DFT results

r2SCAN run on bcc Mo(001) / Cu-terminated θ-CuAl2(001) junction, written bottom/top, 4:1 surface unit cells matched, mismatch strain up to 2.5%, each crystal twisted by 45° from the previous one (close-packed rows) (remark: this method missed its lab check; an idealized interface; the two crystals' first layers interlock; a layer is distorted or partly rebuilt; it has moments that may be an artifact; a lower structure may exist) finished: work of adhesion between the lower Mo and the upper CuAl2 = 4.86 J/m2
PBEsol run on amorphous InGaZnO4 with 6.9 OH per nm², band of the bend of OH bonded to two Zn (mixed with the bend of OH bonded to Ga; the higher in wavenumber of 2 such; one mode per cell) at the reacting site before the step O-H* + O-SiH2(NHtBu)* → (O)2SiH2* + tBuNH2 (earlier: SiH2(NHtBu)2 binds at O-H and loses NHtBu as tBuNH2), 1.2 nm² cell (remark: not checked against measurements; one small patch, and a learned potential made the glass) finished: IR intensity per cell with the field normal to the surface = 0.0 km/mol
rev-vdW-DF2 run on solid Mn(C3HF4)(CO)5 (C3HF4 has SMILES FC(F)=[C-]C(F)F), molecular crystal, SG P21/c, 4 f.u./primitive cell (remark: this method missed its lab check on differences between like compounds; melting and decomposition are ignored; this method overstates metal-organics' vapor pressures, on average over tenfold; this functional's sublimation energies depend on the pseudopotentials) finished: log10 of the vapor pressure in Pa at -50 °C = -0.7, log10 of the vapor pressure in Pa at 0 °C = 2.6, log10 of the vapor pressure in Pa at 25 °C = 3.8, log10 of the vapor pressure in Pa at 50 °C = 4.9, T_subl at p_sat = 1 Torr = 265 K
r²SCAN+rVV10 run on HBr adsorbed on OH/H2O-terminated AlN(0001), 3 OH and 1 H2O per 4 top Al atoms, molecularly adsorbed at 1.00 per nm² (remark: the slab has an unscreened polarization field; the surface is metastable, as it has a lower form; at best metastable, as a reacted form is lower in r2SCAN+rVV10) finished: q_ads (Bader, net) = -0.01 e, E_vac(after adsorption) − E_vac(before adsorption) = 0.25 eV
DD-r²SCAN run on wurtzite GaN (space group P63mc), Fe on Ga's site next to a vacancy of N, net spin 5 μB at charge +1 and 4 μB at charge 0 (remark: from an extrapolated curve; such barriers missed their lab check, and real ones can be far lower) finished: classical activation energy for electron capture at charge +1, from the CC diagram = 0.93 eV
r2SCAN run on Ga replacing Hf near the interface of an amorphous HfO2 layer on amorphous In3GaZn2O8, 2.0 Å from interface 2 in a-HfO2, coordinated by 7 O (remark: one site in one model; shallow levels aren't counted) finished: stable defect charge at EF − EV = 0, with EV that of a-In3GaZn2O8 = 1 e, charge state of lowest formation energy at the conduction band minimum of amorphous In3GaZn2O8 = -1 e
HSE06 (partly with r²SCAN force constants) + T-matrix and Boltzmann transport run on zinc-blende Ge0.5Si0.5, Ir(Si), ordered approximant, net defect charge +1 e, 1×10²⁶ defects/m³, e-ph scattering omitted (remark: the same calculation in r2SCAN missed its lab check on dopants that give free carriers; from a small supercell, whose images affect the defect strongly; the real, disordered material conducts heat much less well) finished: lattice thermal conductivity (LTC) at T = 200 K = 54.0 W/m·K, lattice thermal conductivity (LTC) at T = 400 K = 33.9 W/m·K, lattice thermal conductivity (LTC) at T = 600 K = 26.2 W/m·K
r2SCAN run on Ni interstitial in a-GeSe, charge q = +1, average of all cells (remark: a learned potential made the glass; charge or spin leaves the guest in some cells) finished: Bader charge of nickel (Ni) at the beginning of the diffusion hop = 0.10 e, M_tot at the migration IS = 1 μB, nearest-neighbor distance of Ni in the initial state of migration = 2.30 angstrom, deformation energy of the glass, initial site of the hop = 1.32 eV
ωB97X-D3(BJ) run on the gas-phase abstraction SiCl(CH3)3 + CH3 → SiCl(CH2)(CH3)2 + CH4 finished: length of the reacting C–H bond in the first reactant = 1.10 angstrom, C–H Mayer bond order in the first reactant (reacting bond) = 0.93, q_Hirshfeld(C) at the reaction site in the first reactant = -0.24 e
transition-state theory with Eckart tunneling on ωB97M-V//ωB97X-D3(BJ) run on the gas-phase protolysis In(CH3)3 + HN(CH3)2 → In(N(CH3)2)(CH3)2 + CH4 (remark: this method missed its lab check on rates) finished: log10 of the per-collision reaction probability at 100 °C in the high-pressure limit = -13.9, log10 of the per-collision reaction probability at 200 °C in the high-pressure limit = -12.4, log10 of the per-collision reaction probability at 300 °C in the high-pressure limit = -11.3, log10 of the per-collision reaction probability at 400 °C in the high-pressure limit = -10.4
rev-vdW-DF2 run on Ni(100) with adsorbed O2 and no other surface species or termination layer, molecularly adsorbed at 1.04 per nm² (remark: at best metastable, as a reacted form is lower in r2SCAN+rVV10) finished: minimum O-Ni distance between adsorbate O and surface Ni = 2.05 angstrom
r²SCAN ΔSCF on r²SCAN+rVV10 geometries run on clean C54 TiSi2(001) surface, W atom (bonded to 5 Cl, and to 2 Si and 2 Ti of the surface) of intact adsorbed WCl5, coverage = 0.64/nm2 (remark: its lab check passed, but had no case like this; the thin slab distorts; the surface is metastable, as it has a lower form; its calibration, in a metal, may not carry over; at best metastable, as a reacted form is lower; about the mean of a spin-split line; less sure for a transition metal in a compound) finished: W 4f7/2 BE (vs. EF, one-point calibration to experiment) = 31.77 eV